Simulation summary

cubic LiH (Fm-3m); AM05; ΔEf: -0.38 eV/atom; vs lab value: formation enthalpy -90.64 kJ/mol, or -0.4697 eV/atom (298 K, calorimetric)
PdH (Fm-3m); DFT-PBE; ΔEf: -0.06 eV/atom
brownmillerite-type Ca2Fe2O5; DFT-PBEsol; ΔEf: -2.13 eV/atom; vs lab value: formation enthalpy -2133.8 kJ/mol, or -2.4573 eV/atom (298 K)
antifluorite Rb2O (Fm-3m); revPBE+D3; ΔEf: -0.98 eV/atom; vs lab value: formation enthalpy -339 kJ/mol (298 K)
cubic Nb3Ir (Pm-3n); vdW-DF-cx; ΔEf: -0.42 eV/atom
Na3As-type Na3Sb; SCAN; ΔEf: -0.52 eV/atom; vs lab value: formation enthalpy -0.52 eV/atom
cubic ZnTe (F-43m); optB86b-vdW; ΔEf: -0.41 eV/atom; vs lab value: formation enthalpy -28.1 kcal/mol (298 K)
chalcopyrite CuInSe2 (I-42d); DFT-PBEsol; ΔEf: -0.41 eV/atom; vs lab value: formation enthalpy -200 kJ/mol
tetragonal BaC2 (I4/mmm); vdW-DF-cx; ΔEf: 0.03 eV/atom; vs lab value: formation enthalpy -74.9 kJ/mol (298.15 K)
triclinic Tl4Nb2S11 (P-1); HSEsol; ΔEf: -0.62 eV/atom
beta-CdTeO3 (Pnma); revTPSS; ΔEf: -1.12 eV/atom; vs lab value: CdTeO3 (phase not stated): formation enthalpy -645.6 kJ/mol, or -1.338 eV/atom (crystalline)
tetragonal CaC2 (I4/mmm); r²SCANh; ΔEf: -0.14 eV/atom; vs lab value: formation enthalpy -59.8 kJ/mol, or -0.207 eV/atom (C11, 298 K)
chalcopyrite AgFeSe2; rev-vdW-DF2; ΔEf: -0.12 eV/atom
Pt5Se4 (P21/c); BEEF-vdW; ΔEf: -0.27 eV/atom; vs lab value: formation enthalpy -242.7 kJ/mol (monoclinic, 298 K)
B1 MgS; vdW-DF2; ΔEf: -1.63 eV/atom; vs lab value: formation enthalpy -1.79 eV/atom (298.15 K)
CaC2-type SrC2; vdW-DF2; ΔEf: -0.34 eV/atom; vs lab value: formation enthalpy -84.5 kJ/mol (tetragonal, 298 K)